Computed values

Within r2SCAN, SnSi<sub>3</sub> (space group P-3m1, #164) (+4.5% uniaxial strain along [0001]) (remark: without LO-TO splitting) is found to have a highest Γ-point phonon frequency of 445 cm-1.
IrZrP (space group P-62m, #189) was studied in r2SCAN, where its electronic DOS in a window of about ±0.2 eV centered on the Fermi energy equals 0.661 states/eV per atom.